scalar-relativistic CCSD(T) predicts that an isolated neutral H–Y atom pair (lowest-energy electronic solution found, vs. two non-interacting atoms) (remark: not checked against measurements) has an interatomic potential energy U(r) at r = 0.6 Å of 64.89 eV, an interatomic potential energy U(r) at r = 0.7 Å of 39.09 eV, an interatomic potential energy U(r) at r = 0.8 Å of 24.03 eV, an interatomic potential energy U(r) at r = 0.9 Å of 14.86 eV, an interatomic potential energy U(r) at r = 1 Å of 9.006 eV and an interatomic potential energy U(r) at r = 1.1 Å of 5.093 eV. scalar-relativistic LDA gives an isolated pair of neutral K and Ba atoms (lowest electronic state found, relative to the separate atoms) (remark: not checked against measurements) an interatomic potential energy U(r) at r = 1.2 Å of 89.72 eV, an interatomic potential energy U(r) at r = 1.3 Å of 63.88 eV, an interatomic potential energy U(r) at r = 1.4 Å of 45.98 eV, an interatomic potential energy U(r) at r = 1.5 Å of 33.02 eV, an interatomic potential energy U(r) at r = 1.6 Å of 23.98 eV and an interatomic potential energy U(r) at r = 1.8 Å of 12.87 eV.